First-principles data

1. orthorhombic Au2Pd3Zr in Cmmm, no. 65: DFT (PBEsol) heat of formation -0.58 eV per atom
2. Pd7In in I4/mmm: MS-B86bl heat of formation -0.23 eV per atom
3. rhombohedral LiICl2 in R-3m, no. 166: PET-OMat-S (machine-learned potential) heat of formation -0.95 eV per atom
4. monoclinic CdAg2GeTe2Se2 in C2, no. 5: AM05 (remark: doubtful: it includes the strain energy of another functional's geometry) heat of formation -0.20 eV per atom
5. rhombohedral AlGaB3N5 in R3m, no. 160: DFT-LDA (remark: doubtful: it includes the strain energy of another functional's geometry) heat of formation -1.09 eV per atom
6. tetragonal PtRhSc2 in P4/mmm, no. 123: r2SCAN meta-GGA heat of formation -1.21 eV per atom
7. monoclinic AlAu2Ag in Cm, no. 8: PET-OMAD-S (machine-learned potential) heat of formation -0.23 eV per atom
8. rhombohedral HfSi6C2Ge5 in R3m, no. 160: HSE06 hybrid DFT heat of formation 0.18 eV per atom
9. tetragonal PbAlRe in P4/nmm, no. 129: r2SCAN-L heat of formation 0.19 eV per atom
10. tetragonal Al2InPdBa in I4mm, no. 107: r2SCAN meta-GGA heat of formation -0.55 eV per atom
11. CuIn3Sb2Te2 in P-4m2: DFT (PBEsol) heat of formation -0.14 eV per atom
12. rhombohedral VLi3S3Se in R3m, no. 160: MACE-MPA-0 (machine-learned potential) heat of formation -1.09 eV per atom
13. MnSi in Pm-3m: MS-PBEl heat of formation -0.23 eV per atom; vs measured: MnSi (P213): formation enthalpy = -60.2 kJ/mol
14. MgCd2HgTe4 in P3m1: PET-MAD-S 1.6+D3(BJ) (machine-learned potential) heat of formation -0.58 eV per atom
15. orthorhombic NdTeF in Cmme, no. 67: DFT (PBEsol) heat of formation -2.59 eV per atom
16. orthorhombic PbSnLa6O4 in Cmmm, no. 65: SevenNet-0 (machine-learned potential) heat of formation -2.26 eV per atom